SnGeSi8 (space group Cm)
functional: PET-MAD-S 1.6 (machine-learned potential)
V/N: 22 Å³ per atom

Cd4ZnSeTe4 (space group R3m), (11-20) surface, 4.5 Å film
functional: DFT-LDA
conduction band minimum below the vacuum level: 3.6 eV

MoO$_{6}$V$_{2}$ (space group P4$_{2}$/mnm), (001) slab, 12.3-Å-thick slab
functional: hybrid DFT (HSE06)
electron work function: 4.1 eV

S$_{3}$SeTaTl$_{3}$ (space group R3m), neutral sulfur vacancy, supercell of 32 atoms
functional: r2SCAN+SOC
computed largest gap near E$_{F}$: 1.030 eV
computed occupied-unoccupied gap: 0.704 eV